Simulation summary

r²SCAN+rVV10 gives As replacing Cd in cubic ordered Mg0.75Cd0.25Te (space group P-43m) (ordered alloy) (remark: this charge state isn't settled) a Bader charge of the As atom in charge state +2 of 0.23 e.
LAK on r²SCAN geometries gives an O atom (neighbours Ga at 1.89 Å (which has 3 O), In at 2.14 Å (5 O), In at 2.29 Å (5 O), In at 2.29 Å (6 O); 2.27 Å from the defect) at an O vacancy (charge 0; the missing O was bonded to 2 In and 1 Ga; nearest metals Ga at 1.5 Å, In at 1.6 Å, In at 2.3 Å, In at 3.2 Å and In at 3.5 Å) in amorphous In-Ga-Zn oxide (In:Ga:Zn = 10:1:1) (remark: such values missed their lab check; a learned potential made the glass) a ¹⁷O NMR quadrupolar coupling parameter C_Q of 2.95 MHz and an electric field gradient asymmetry parameter of 0.53.
DD-PBE0 on HSE06 geometries predicts that Os replacing Zr in monoclinic ZrO2 (space group P21/c) (charge -3, spin 1/2, about C1 symmetry, nucleus: Os with 4 O at 1.97 to 2.09 Å and 1 Zr at 2.64 Å, part of the defect and with the most spin) (remark: transition-metal guests' couplings missed their lab check; this charge is never the stable one; much of the isotropic part may be the PAW potential's error; the PAW potential made test molecules' isotropic parts too large; the orbital term is left out, and may be large; the isotropic part lacks core polarization) has a ¹⁸⁹Os isotropic hyperfine coupling constant of -311 MHz.
r²SCAN gives an O atom (bonded to 3 In; 3.24 Å from the defect) at an O vacancy holding two H (charge +2; as one H on metal and a hydroxyl; the missing O was bonded to 2 In and 1 Ga; nearest metals In at 2.0 Å, In at 2.1 Å, Ga at 2.8 Å, Ga at 3.0 Å and Ga at 3.4 Å) in amorphous 3:2:1 indium-gallium-zinc oxide (remark: not checked against measurements; a learned potential made the glass; without the cell's charged background, about 0.2 eV higher per unit of positive charge; with the core hole its sign may differ) an O 1s binding energy shift without final-state effects, relative to the O average in the defect-free film of 0.04 eV and an O 1s binding energy shift in the initial-state approximation, relative to the same atom without the defect of 0.16 eV.
HSE06 on r²SCAN geometries predicts that an O atom (bonded to 3 In and 1 Zn; 2.51 Å from the defect) at interstitial H (charge -1; as H on metal; nearest metals Zn at 1.7 Å, In at 2.1 Å, In at 2.2 Å, In at 3.0 Å and In at 3.0 Å) in amorphous ternary oxide containing indium and zinc in a mole ratio of 2 to 1 (remark: such values missed their lab check; a learned potential made the glass; usually not the lowest form at this charge) has a ¹⁷O NMR quadrupolar coupling parameter C_Q of -1.89 MHz.
GGA-PBEsol predicts that a random distribution of F on the Ru sublattice of hexagonal Ru (space group P63/mmc) (defect-to-lattice-site ratio 3.1:100) (remark: many defects may have changed form on relaxing) has an RMS atomic displacement from lattice sites of 0.13 angstrom and a largest principal strain against the perfect crystal at equal volume, in any cell, uncertain by up to 2 points of 0.2 %.
HSE06 on r²SCAN+rVV10 geometries gives Ruddlesden-Popper Sr4Ti3O10 with 4 Pb for Sr in 2 formula units (lowest arrangement found, stress-free, space group P1) (remark: not checked against measurements; its symmetry isn't settled) a calculated band-gap energy of 3.23 eV.
r²SCAN+rVV10 predicts that a freestanding HfO2 membrane with (101) faces and 4 cation layers, derived from the polar oIII polymorph (Pca2_1) (polar along c, 1×2 lateral cell, O²⁻ excess on the positive face and equal deficit on the negative face, each 1 per 73 Å²) (remark: not checked against measurements; the bare film is only metastable; it may have no barrier to the lower form; only metastable) has a reaction energy ΔE_r for placing charges on the bare slab's two surfaces (per pair, exothermic if negative) of -0.686 eV and an IP − IP_bare (each from the bulk valence band edge and averaged over both faces) of 0.54 eV.
rev-vdW-DF2 gives the elementary reaction AlH2(Cp)* → AlH2* + (Cp)* at the Al/Ru-terminated (110) face of RuAl (remark: this method missed its lab check; only an estimate, as no saddle converged; further bonds break past the saddle) an E_TS relative to the gas-phase reactant of -3.56 eV.
r²SCAN molecular dynamics gives one impact of a neutral 25 eV Ar atom on bare anatase TiO2(101) (0° incidence, aim 0.1 Å from the highest Ti atom, line of flight 1.58 Å from O at 0 Å and 0.10 Å from Ti at −0.9 Å relative to the top, T_slab = 0 K) (remark: one trajectory, not a mean) a maximum depth d_max of Ar below the topmost host atom (negative above it) of -0.47 angstrom, a smallest projectile–O internuclear distance during the collision of 1.96 angstrom, a smallest projectile–Ti internuclear distance during the collision of 1.55 angstrom, a peak recoil kinetic energy of any single O atom in the slab of 2.11 eV and a peak recoil kinetic energy of any single Ti atom in the slab of 13.13 eV.
optB86b-vdW on r²SCAN geometries gives Ag_i migration in cubic W (space group Pm-3n) (remark: not checked against measurements) a transition-state solution energy of Ag, highest saddle, vs. elemental bulk Ag of 9.59 eV.
rev-vdW-DF2//r²SCAN+rVV10 gives the reaction O-La(iPrCp)2* + O3 → O-La(iPrCp)(iPrCpO3)* (oxidant's insertion; following O-H* + La(iPrCp)3 → O-La(iPrCp)2* + iPrCpH; the grafted La is bonded to two O and two OH of the surface) on α-cristobalite SiO2(101) with 4.9 single silanols per nm² (1.63 nm² cell) (remark: not checked against measurements; an electron probably moves on adsorption; the reference surface relaxed to a lower form; the surface has already gained unpaired spins) a ΔE_ads before reaction (negative if bound) of -0.81 eV.
HISS predicts that Al on Zr's site in HfZrO4 (space group Pc) (net spin 1 μB at charge 0 and 0 μB at charge -1) (remark: the same atoms are lower as another defect) has a generalised configuration coordinate offset ΔQ between the 0 and -1 charge states of 3.37 amu^½ Å and a maximum displacement of any atom between the q = 0 and q = -1 geometries of 0.23 angstrom.
rev-vdW-DF2 predicts that the band of the antisymmetric Si-H stretch of SiH2 bonded to two Si (one mode per cell) at the reacting site after the step Si2H6(g) → Si2H5* + H* (at the two atoms of one dimer (bare Si and bare Si)) on bare Si0.5Ge0.5(001)-2×1 (2.5 nm² supercell) (remark: the product may have lower forms) has an average length of the stretching bonds of 1.501 angstrom.
RPBE gives Nb adatom at a close-packed Cu(100) step (remark: the same calculation in r2SCAN+rVV10 missed its lab check on metal adatoms; the adatom is metastable, as it's lower once it enters or rearranges the surface; functionals disagree on its spin) an adatom binding energy at the foot of the step, relative to the free atom (negative if bound) of -3.916 eV.
HSE06 gives a defect pair of Al replacing Ge and Y replacing Ge in α-quartz GeO2 (charge-state-specific ground-state geometry) (remark: the pair may not be bound; the supercell may bias an open shell's anisotropy; not checked against measurements) a (-1/-2) charge transition level above the VBM at -1.5% hydrostatic volume change of 3.282 eV, a (-1/-2) charge transition level above the VBM at +1.5% hydrostatic volume change of 3.311 eV, a (-1/-2) charge transition level above the VBM at -2% biaxial strain in the (001) plane of 3.246 eV, a (-1/-2) charge transition level above the VBM at +2% biaxial strain in the (001) plane of 3.309 eV, a CTL (-1/-2) from the valence band edge at -1% strain, [100] uniaxial loading, most favourable orientation of 3.295 eV and a CTL (-1/-2) from the valence band edge at +1% strain, [100] uniaxial loading, most favourable orientation of 3.308 eV.
G0W0@ωB97X-D3(BJ)//ωB97X-D3(BJ) predicts that gaseous GaMe3(OMe2) (name: (dimethyl ether)trimethylgallium) has a binding energy of the occupied level numbered 1 from the HOMO, degenerate sets counted once of 9.1 eV.
ωB97M-V/SMD//B3LYP-D4 predicts that H3PO4 attack on an AlF2(H2O)-OAl(OH)2(H2O) cluster representing Al2O3 with Al–O bond rupture in aqueous medium (explicit solvation by 3 further H2O, 1 mol dm⁻³ etchant, mechanism in which the metal first coordinates the new ligand) (remark: this method missed its lab check; the metal has fewer neighbors than in many solids, so may react far more easily than its film; the metal may hold too few waters; ωB97M-V's barriers on metals are below measured ones; forms with a further bridge, which can be much lower, were left out) has a gas-phase electronic component of the free-energy barrier at 25 °C of 40.1 kJ mol⁻¹, a solvation part of ΔG_act (continuum model, T = 25 °C) of -9.7 kJ mol⁻¹, a ZPE part of the Gibbs barrier (25 °C) of 2.7 kJ mol⁻¹, a thermal enthalpy correction to ΔG‡ (excluding ZPE) at 25 °C of -1.5 kJ mol⁻¹ and a ΔG‡ − ΔH‡ at 25 °C (entropic term, −TΔS‡) of 3.2 kJ mol⁻¹.
PBEsol on rescaled r²SCAN geometries gives a free-standing (100) nanofilm (thickness 1.07 nm) of cubic Al2Sc (space group Fd-3m) (11 atomic layers, Al-terminated on both faces, 300 K, current along the less conductive in-plane <110> axis) (remark: not checked against measurements) a ballistic conductance per unit width for a Fermi level shift of -0.2 eV of 4.74 G₀/nm, a ballistic conductance per unit width for a Fermi level shift of -0.1 eV of 5.11 G₀/nm, a ballistic conductance per unit width for a Fermi level shift of +0.1 eV of 5.39 G₀/nm and a ballistic conductance per unit width for a Fermi level shift of +0.2 eV of 5.88 G₀/nm.
r²SCAN with HSE06 band edges predicts that a Ni interstitial in rhombohedral YOF (space group R-3m) (μ_i = μ_i(pure element) for every species) (remark: a lower state may be missing; not checked against measurements) has a defect formation enthalpy with the Fermi energy at midgap of 3.44 eV and a ground-state defect charge for E_F − E_V = E_g/2 of 1 e.
HSE06 predicts that a defect pair of Ca replacing Al and Zr replacing Al in corundum (Al2O3) (charge -1, spin 1/2, about C3 symmetry, nucleus: Al with 6 O at 1.81 to 2.00 Å, 2.89 Å from the atom with the most spin, mean of 3 alike) has a ²⁷Al nuclear quadrupole coupling constant (NQCC) of 4.65 MHz, an asymmetry parameter η of 0.81, a Voronoi atomic spin population ρ of 0.002 electrons, an atomic s spin population ρ_s (PAW sphere) of 0.001 electrons and a d-projected spin magnetization within the atom's PAW sphere of 0.001 electrons.
PBEsol on rescaled r²SCAN geometries gives the Cu_Mo + C_i defect complex in cubic Mo (space group Im-3m) (108-site supercell, pair separation 3.52 Å, 2 common host neighbors, C coordinated by 6 Mo) (remark: not checked against measurements; the interaction reaches far, so further shells and periodic images may matter) a pair binding energy (positive when binding is favorable) of 0.184 eV.
ωB97M-V/SMD//B3LYP-D4 predicts that TS3 for Al–P cleavage by HBr in the AlP cluster model Al(OH)2(H2O)-PH2 in aqueous solution (3 further explicit waters, etchant at 1 mol/L, its parts already together, a path on which the metal first binds the new group; at this point: Al-P breaks) has an Al(central)–P(leaving) Wiberg index of 0.25, an IAO-derived charge of the aluminum center of 1.27 e and an IAO-derived partial atomic charge on the P being displaced of 0.14 e.
r²SCAN gives an O atom (neighbours Ga at 1.83 Å (which has 4 O), Ga at 1.92 Å (5 O), In at 2.12 Å (6 O); 3.65 Å from the defect) at an O vacancy (charge 0; the missing O was bonded to 1 In and 2 Ga; nearest metals In at 1.2 Å, Ga at 1.6 Å, Ga at 3.2 Å, Ga at 3.3 Å and Ga at 3.4 Å) in amorphous 1:4:1 indium-gallium-zinc oxide (remark: such values missed their lab check; a learned potential made the glass; includes a lasting rearrangement of the glass) a ¹⁷O NMR quadrupolar coupling parameter C_Q of 4.71 MHz and an electric field gradient asymmetry parameter of 0.57.
rev-vdW-DF2 gives the reaction Al(C2H5)3* → Al(C2H5)2* + C2H5* on Al-terminated γ-TiAl(110) precovered with 7.3 Br per nm² (1.37 nm² cell) (remark: the layer has a lower arrangement that the search missed; the saddle has no imaginary mode on a rigid slab; the surface itself rearranges; may include a further rebuilding of the surface; the saddle is mainly another motion than the bond's breaking) a transition-state Al–C bond length for the bond being broken of 3.57 angstrom, a net Bader charge of the adsorbate at the transition state of 0.11 e and a change in forward activation energy on including zero-point energy of 0.00 eV.
harmonic transition-state theory on RPBE//rev-vdW-DF2 predicts that the TiSi2(111) surface reaction SiH2I2* → SiHI2* + H* (C54 structure, Si-terminated slab, 10.3 at./nm² of preadsorbed Cl) (1.36 nm² surface supercell) (remark: the layer has a lower arrangement that the search missed; the surface itself rearranges; counts from the reactant's rearranged layer; may include a further rebuilding of the surface; the barrier may be too low, as DFT didn't follow the whole path) has a log10(s_r) at 300 °C, with s_r the reactive sticking coefficient without blocking by the layer of -24.8.
one-shot HSE06 on r²SCAN+rVV10 orbitals and geometries predicts that a free-standing (001) film of 6 cation layers cut from monoclinic (P21/c) ZrO2 (2×1 cell, bare, doped with 2 Gd for Zr and 1 O vacancy per 54 Å² cell, dopants in the outermost cation layer) (remark: not checked against measurements) has an energy to dissolve cubic bixbyite Gd2O3 in the host and precipitate monoclinic ZrO2 of -0.037 eV per Gd.
r²SCAN+rVV10 gives a single Si adatom on Ni(100) (remark: not checked against measurements) an energy of adsorption from the free atom (negative for stable adsorption) of -6.045 eV.
ωB97M-V/SMD//B3LYP-D4 gives the aqueous cleavage of the Ti-N bond of Ti(OH)3-NHTi(OH)3 (a cluster model of the oxidised surface of a nitride of Ti) by water (helped by NH3) (with 3 extra water molecules treated explicitly, 1 mol L⁻¹ etchant, via hydrolysis) (remark: this method missed its lab check; the change with temperature is unreliable; the metal has fewer neighbors than in many solids, so may react far more easily than its film; the metal may hold too few waters; ωB97M-V's barriers on metals are below measured ones; forms with a further bridge, which can be much lower, were left out) a ΔG‡(80 °C, largest rise from reactants or any earlier minimum) of 15.3 kJ mol⁻¹ and a log₁₀(k_TST/s⁻¹) per bond (80 °C, [etchant] = 1 M) of 10.6.
a collision-limit estimate on r²SCAN-D4//PBE0-D3(BJ) predicts that the gas-phase reaction Ba(OMe)2 → Ba(OMe) + OMe (remark: not checked against measurements) has a log10 of an upper bound on the high-pressure rate constant in s⁻¹ at 200 °C of -24.0, a log10 of an upper bound on the high-pressure rate constant in s⁻¹ at 300 °C of -16.8 and a log10 of an upper bound on the high-pressure rate constant in s⁻¹ at 400 °C of -11.8.
r²SCAN+rVV10 predicts that the band of the antisymmetric N-H stretch of weakly hydrogen-bonded NH2 bonded to Si (one mode per cell) at the reacting site after the step N-H* + HfCl4 → N-HfCl3* + HCl on amorphous Si3N4 with 4.3 NH2 and 4.3 NH per nm² (1.2 nm² cell) (remark: one small patch, and a learned potential made the glass; the product may have lower forms) has an average length of the stretching bonds of 1.011 angstrom and a Cartesian harmonic force constant k coupling the two atoms along their bond of 41.6 eV/Å².
PW6B95-D3(BJ)//ωB97X-D3(BJ) predicts that the gas-phase reaction Al(CH3CH(CH3)O)(CH3)2 + Si(NH2)(OSiH3)3 → Al(NHSi(OSiH3)3)(CH3)2 + CH3CH(CH3)OH (second reactant: a molecular model of an amino group on oxide; surface modeled: silicon oxynitride) (remark: not checked against measurements; the pair has a much lower bound form, so the molecule may stay on the site instead; the new group bends back onto the metal, which a surface may not allow) has a molar reaction enthalpy Δ_rH at T = 298 K of 8.9 kJ mol⁻¹.